Simulation summary

With r2SCAN+rVV10, we obtain for Bi4TeS5 (C2/m) a ρ of 6.31 g/cc, an E_compound − E_competing phases of 135 meV/atom and an E_coh per atom of 3.07 eV per atom.

Calculations on FeTa3O6F6 (R-3) with r2SCAN+U+rVV10 yield a ρ of 6.19 g/cc.

With r2SCAN, we obtain for AgGaI4 (I-4) a ρ of 4.60 g/cc, an E_compound − E_competing phases of -33 meV/atom and an E_coh per atom of 2.31 eV per atom.

With r2SCAN+rVV10, we obtain for AuSbS3 (Pbcm) a ρ of 6.08 g/cc, an E_compound − E_competing phases of 19 meV/atom and an E_coh per atom of 3.34 eV per atom.